| formula | symmetry | case | functional | density of states within about 0.2 eV of the Fermi level [states/eV per atom] |
|---|---|---|---|---|
| Ta2MoGe2Si4 | C2 | (001) surface, 19.8 Å film | HISS+SOC | 0.340 |